Computed values

Calculations on tetragonal Li2MgIn4 (P4/mmm) with DFT-r2SCAN yield a mean atomic volume of 22 Å3/atom.
With r2SCAN+rVV10, we obtain for tetragonal LaAcCrS4 (I4mm) a mean atomic volume of 23 Å3/atom.
Calculations on trigonal Li2BaAu (P-3m1) with DFT-r2SCAN yield a density of 5.18 g/cm3, an energy relative to competing phases of 33 meV/atom, a cohesion energy of 2.54 eV/atom and an electronic density of states at the Fermi level N(EF) of 0.69 per eV per atom.
Calculations on La4N3 (Pm-3m) with DFT-r2SCAN yield a heat of formation of -1.3 eV/atom.
Calculations on elpasolite-type K2NaGaF6 (Fm-3m) with r2SCAN+rVV10 yield a frequency of the softest optical mode at the Brillouin-zone center of 27 cm-1 and a highest zone-centre vibrational frequency including the LO shift of 572 cm-1.
Calculations on MgInGaO4 (R3m) with DFT-r2SCAN yield a shear elastic modulus of 67 GPa and an elastic modulus of 177 GPa.
With r2SCAN+rVV10, we obtain for tetragonal CsHICl (P4/mbm) an orientation-averaged dn/dp of 51.89 10⁻³ per GPa, a highest photoelastic stress coefficient of 39.7 per TPa, a largest longitudinal-mode acousto-optic figure of merit of 54.59 10⁻¹⁵ s³/kg and a maximum n⁷p²/(ρv) for Brillouin scattering of 631.1 10⁻⁹ m² s/kg.
Calculations on rhombohedral WNi3Si4 (R3) with DFT-r2SCAN yield a computed VBM–CBM gap of 0.0 eV.
Calculations on Na3AlBi2 (Ibam) with r2SCAN+rVV10 yield a density of 4.91 g/cm3, an energy relative to competing phases of 13 meV/atom and a cohesion energy of 2.41 eV/atom.
Calculations on half-Heusler LiMgSb with DFT-HSE06 yield a computed VBM–CBM gap of 1.7 eV.
Calculations on NaCu2Si (R-3m) with DFT-r2SCAN yield a density of 4.01 g/cm3, an energy relative to competing phases of 20 meV/atom, a cohesion energy of 3.45 eV/atom and an electronic density of states at the Fermi level N(EF) of 0.30 per eV per atom.
With DFT-HSE06, we obtain for orthorhombic K2Mg3SiAs4 (C222) a computed VBM–CBM gap of 1.6 eV.